First-principles data

According to RPBE//r²SCAN+rVV10, the reaction GeH4(g) → GeH3* + H* (dissociative adsorption; GeH3 goes to the Ge atom and H to the Si atom) at the two atoms of one dimer (bare Si and bare Ge) on otherwise hydrogen-terminated Si(001) 2x1 surface (A = 2.36 nm² per surface cell) (remark: r2SCAN+rVV10 missed its lab check on barriers) has an activation barrier from the adsorbed state of 0.43 eV, an ETS − E(separated reactants) of 0.43 eV and a reverse barrier of 2.03 eV. At the optB88-vdW//r²SCAN+rVV10 level, the reaction MoOF4 → MoOF3* + F* on Cu₂O(100) surface bearing 5.6 bridging OH groups per nm², representing the native oxide of copper (A = 1.43 nm² per cell) (remark: r2SCAN+rVV10 missed its lab check on barriers; a lower path may exist; an electron probably moves on adsorption) shows an Ea from the adsorbed state of 1.12 eV.